Computed values

crystal, symmetry, case, theory, E_sol(F_N) [eV], solution energy of F on the N site at saturation [eV], change in supercell volume on replacing one nitrogen atom with fluorine [Å3]
Zr2GaN, P6_3/mmc, F at infinite dilution, r²SCAN, -2.06, 2.85, 2.6
Ti2SiN, P6_3/mmc, F at infinite dilution, r²SCAN, -1.39, 3.07, 3.3
ScHf3N4, Pm-3m, F at infinite dilution, PBEsol, -2.72, 2.26, 3.6
Zr7N8, P-1, F at infinite dilution, PBEsol, -1.85, 2.15, 3.0